compound & case & theory & remark & result \\
\hline
Si(100)-(2×1), with one F on each dimer atom & etch step (*Si)2(*SiF)SiF + HF(g) → (*Si)2SiF2 + *SiHF (HF breaking the Si-Si dimer bond; biaxially strained by +2%), 1.23 nm² cell & r2SCAN+rVV10 & its k-points omit Γ, so the gap may be too wide & E_HOMO (slab, before reaction, vs. vacuum) -6.90 eV; position of the slab's lowest empty level prior to reaction, with the vacuum level set to zero -5.51 eV \\
α-cristobalite SiO₂(101) with 4.9 single silanols per nm², after replacing 2.5 OH per nm² by F & 1.63 nm² cell & r2SCAN+rVV10 & - & HOMO level of the slab relative to vacuum -8.56 eV; conduction band edge position of the slab vs. vacuum -1.80 eV \\
initially clean wurtzite ZnO(101̄0) surface after adsorption of 1.5 H atoms per nm² & 1.34 nm² cell & HSE06//r2SCAN+rVV10 & - & HOMO level of the slab relative to vacuum -6.87 eV; conduction band edge position of the slab vs. vacuum -4.28 eV \\
2×2 Al-adatom reconstruction of clean AlN(0001) & neutral In atom on Al's site, 1.00 nm² cell & r2SCAN+rVV10 & its k-points omit Γ, so the gap may be too wide & highest occupied level of the slab (with In in the fifth atomic layer, relative to vacuum) -4.46 eV; lowest unoccupied level of the slab (with In in the fifth atomic layer, relative to vacuum) -3.02 eV \\
clean NiO(100) & 1.38 nm² cell & r2SCAN+rVV10 & - & HOMO level of the slab relative to vacuum -4.81 eV; conduction band edge position of the slab vs. vacuum -2.89 eV \\
clean α-Al₂O₃(0001) surface & etch step PF3(g) → F (on 1 Al) + PF2 (on 1 Al and 1 O) (PF3 breaking its P-F bond), 1.37 nm² cell & r2SCAN+rVV10 & - & E_HOMO (slab, before reaction, vs. vacuum) -6.70 eV; position of the slab's lowest empty level prior to reaction, with the vacuum level set to zero -1.34 eV; μ⊥(TS) − μ⊥(initial surface) per cell, positive toward the vacuum -0.01 e Å \\
hydroxylated anatase TiO2(001), with 4.7 terminal OH per nm², after replacing 0.8 OH per nm² by F & 1.28 nm² cell & HSE06//r2SCAN+rVV10 & - & HOMO level of the slab relative to vacuum -9.10 eV; conduction band edge position of the slab vs. vacuum -5.12 eV \\
amorphous HfO₂ with 6.7 OH per 100 Å² of surface & full inhibitor layer of ethanol (bound by EtOH + OH* → C2H5O* + H2O), 1.19 nm² cell, 5.9 molecules per nm² & r2SCAN+rVV10 & one patch of a glass that a learned potential made & E_HOMO − E_vac of the slab -5.33 eV; E_LUMO of the slab relative to E_vac -0.98 eV \\
hydrogen-terminated Si(001)-2×1 surface & neutral Pb atom on Si's site, 2.36 nm² cell & r2SCAN+rVV10 & its k-points omit Γ, so the gap may be too wide & highest occupied level of the slab (with Pb in the top atomic layer, relative to vacuum) -5.02 eV; lowest unoccupied level of the slab (with Pb in the top atomic layer, relative to vacuum) -3.66 eV; highest occupied level of the slab (with Pb in the second atomic layer, relative to vacuum) -5.00 eV; lowest unoccupied level of the slab (with Pb in the second atomic layer, relative to vacuum) -3.64 eV \\
β-Si₃N₄(0001) with surface group densities of 6.0 nm⁻² for NH₂ and 6.0 nm⁻² for NH & etch step (*N)2(*NH)ZrF + HF(g) + H2O(g) → (*N)2ZrF2···*NH2 + H2O(g) (HF adding across the Zr-N back bond (to *NH), with H2O as the proton's relay; Zr in place of the reacting Si atom; the site also has a dative bond to *NH), 1.50 nm² cell & r2SCAN+rVV10 & - & E_HOMO (slab, before reaction, vs. vacuum) -4.55 eV; position of the slab's lowest empty level prior to reaction, with the vacuum level set to zero -0.72 eV; slab HOMO energy vs. vacuum after reaction, with any gas-phase product removed -4.74 eV; position of the slab's lowest empty electronic level after the step and loss of any gaseous product (vacuum level set to zero) -0.93 eV \\
single-layer MoS₂ sheet with 0.7 sulfur atoms removed per square nanometer and 2 O put in place of each & 1.40 nm² cell & HSE06//r2SCAN+rVV10 & - & HOMO level of the slab relative to vacuum -6.74 eV; conduction band edge position of the slab vs. vacuum -4.66 eV \\
initially clean m-ZrO₂(1̄11) after O → 2 Cl exchange at 1.5 O sites per nm² & 1.33 nm² cell & HSE06//r2SCAN+rVV10 & - & HOMO level of the slab relative to vacuum -8.03 eV; conduction band edge position of the slab vs. vacuum -3.04 eV \\
initially bare Ge(100), with buckled dimers (p(2×2)), after adsorbing 12.5 Br per nm² & 1.28 nm² cell & HSE06//r2SCAN+rVV10 & a rebuilt layer, which a real surface needn't reach; r2SCAN+rVV10 missed its lab check on level shifts & HOMO level of the slab relative to vacuum -6.65 eV; conduction band edge position of the slab vs. vacuum -4.96 eV \\
amorphous Si2N2O with 1.7 NH2, 3.4 OH and 3.4 NH per nm² & reaction NH2* + aniline → NHPh* + NH3 (surface group's replacement), 1.18 nm² cell & r2SCAN+rVV10 & its edge-sharing tetrahedra may be unusually reactive; one patch of a glass that a learned potential made & slab HOMO energy vs. vacuum after reaction (any gas-phase product removed) -5.51 eV; slab ε_LUMO referenced to the vacuum level (after the step, any evolved gas removed) -1.31 eV; change in outward dipole moment per cell from the pre-reaction to the post-reaction surface (any gaseous product removed) 0.04 e Å \\
−1.5% biaxially strained Si(001)-2×1 with H termination & neutral Sn atom on Si's site, 2.29 nm² cell & r2SCAN+rVV10 & its k-points omit Γ, so the gap may be too wide & highest occupied level of the slab (with Sn in the sixth atomic layer, relative to vacuum) -4.98 eV; lowest unoccupied level of the slab (with Sn in the sixth atomic layer, relative to vacuum) -3.70 eV; highest occupied level of the slab (with Sn in the ninth atomic layer, relative to vacuum) -4.97 eV; lowest unoccupied level of the slab (with Sn in the ninth atomic layer, relative to vacuum) -3.70 eV \\
fluorinated cubic bixbyite In₂O₃(111), with 3.4 bridging F per nm², after replacing 3.4 O per nm² by 2 F each & 1.78 nm² cell & HSE06//r2SCAN+rVV10 & a rebuilt layer, which a real surface needn't reach & HOMO level of the slab relative to vacuum -8.24 eV; conduction band edge position of the slab vs. vacuum -5.48 eV \\